Calculated properties

formula & symmetry & method & electrons per atom (filled shells, Mn 3d) & band centre from the Fermi level (filled shells, Mn 3d) [eV] & electrons per atom (filled shells, Ni 3d) & band centre from the Fermi level (filled shells, Ni 3d) [eV] & electrons per atom (filled shells, Zn 3d) & band centre from the Fermi level (filled shells, Zn 3d) [eV] \\
\hline
Zn2Ni2Mn & C2/m, #12 & r2SCAN & 5.7 & -2.86 & 9.0 & -1.82 & 10 & -7.56 \\